Calculated properties

We ran ωB97X-D3(BJ) on gaseous AsFCl (name: chlorofluoroarsenic) and found that its As–F distance is 1.739 angstrom, its As–Cl distance is 2.145 angstrom and its chlorine–arsenic–fluorine angle is 98 °.